MS-PBEl predicts that SrCaScCuO₆ [F4̄3m] has a formation energy of -2.00 eV per atom. LDA gives CsKC₂N₁₀O₄ [P1] (remark: doubtful: it includes the strain energy of another functional's geometry) a formation energy of -0.55 eV per atom. SevenNet-l3i5 (machine-learned potential) gives SrRu₂O₆ [P3̄1m] a formation energy of -1.44 eV per atom. r²SCAN gives YPd₂Si [Pnma] a formation energy of -1.02 eV per atom. SevenNet-l3i5 (machine-learned potential) gives Sr₄PbSe₅ [I4/m] a formation energy of -1.77 eV per atom. PET-OMAD-S (machine-learned potential) gives TaW₄Mo₅ [P4/mmm] a formation energy of -0.05 eV per atom. PET-MAD-S 1.6 (machine-learned potential) gives RhPt₂Bi₄ [C2/m] a formation energy of -0.24 eV per atom. HSE predicts that Zr₂TiSe₃Te₃ [Cm] (remark: doubtful: it includes the strain energy of another functional's geometry) has a formation energy of -1.22 eV per atom. r²SCAN gives Y8Ir6CuAu [I4/mmm] a formation energy of -0.85 eV per atom. r²SCAN gives TiV₆Mo₅ [Cmmm] a formation energy of -0.10 eV per atom. r²SCAN predicts that YZn₂Ga [P6₃/mmc] has a formation energy of -0.44 eV per atom. HSE predicts that Sr₂Zr₂Sb₂OF₂ [I4/mmm] (remark: doubtful: it includes the strain energy of another functional's geometry) has a formation energy of -2.42 eV per atom. HSE gives Sc6FeCoAg4 [Amm2] a formation energy of -0.12 eV per atom. GGA-PBEsol gives BaPbTa₁₅O₃₂ [R3] a formation energy of -2.72 eV per atom. r2SCAN+D3(BJ) gives Y₂SiS [I4₁/amd] a formation energy of -1.70 eV per atom. HSE predicts that K5AuCl4 [C2/m] has a formation energy of -1.70 eV per atom. HSE gives Nb₄VW₃ [Cmmm] a formation energy of 0.00 eV per atom. SG4 gives uranium borocarbide [Cmcm] (remark: doubtful: it includes the strain energy of another functional's geometry) a formation energy of -0.47 eV per atom. GGA-PBEsol gives Cs₂AsP₂ [C2/m] a formation energy of -0.46 eV per atom. HSE predicts that GaAlSSe₂ [Cc] has a formation energy of -0.89 eV per atom. In experiments on WO3 (yellow, P21/c), the formation enthalpy is -840 kJ/mol (298 K). SCAN+rVV10 gives h-tungsten trioxide [P6/mmm] a formation energy of -2.25 eV per atom. GGA-PBEsol gives KRb₃Li₄Te₄ [I4mm] a formation energy of -1.07 eV per atom. r²SCAN gives TiIrRh [P2/c] a formation energy of -0.77 eV per atom. r²SCAN gives ordered MoAs₀.₂₅P₀.₇₅ [Pm] a formation energy of -0.52 eV per atom. In the lab, MgWO4 (P2/c) shows a formation enthalpy of -1516 kJ/mol (298 K). r2SCAN+D3(BJ) predicts that magnesium tungstate [C2/c] has a formation energy of -2.61 eV per atom. optPBE-vdW gives Pb₃S₂Se [Immm] (remark: doubtful: it includes the strain energy of another functional's geometry) a formation energy of -0.66 eV per atom. SCAN+rVV10 predicts that a sheet of PdSeICl [P-1] (1 layer) (remark: doubtful: it includes the strain energy of another functional's geometry) has a formation energy of -0.44 eV per atom. GGA-PBEsol gives CaAuSb [P6₃mc] a formation energy of -0.84 eV per atom. OFR2 predicts that Cu₄ZrSnS₆ [Cm] (remark: doubtful: it includes the strain energy of another functional's geometry) has a formation energy of -0.64 eV per atom. PET-OMat-S (machine-learned potential) gives Sr₂Ba₃CaN₂Sb₂ [Fmmm] a formation energy of -0.85 eV per atom. WC predicts that Ga3AlBAs5 [Cm] (remark: doubtful: it includes the strain energy of another functional's geometry) has a formation energy of -0.19 eV per atom. MACE-MPA-0 (machine-learned potential) gives Sc₂Co₂Si [C2/c] a formation energy of -0.62 eV per atom.